DFT results

Within ωB97X-D3(BJ), gaseous Hf(NMe2)3(OSiH3)⁺ (doublet, cation of: tris(dimethylamido)(siloxo)hafnium) is found to have a shortest Hf–N bond length (central atom to ligand) of 2.001 Å, a longest Hf(center)–N(ligand) distance of 2.229 Å, a distance between Hf and O of 1.929 Å, a smallest nitrogen–hafnium–nitrogen angle of 99 °, a largest N–Hf–N bond angle of 116 ° and a smallest N–Hf–O bond angle of 104 °.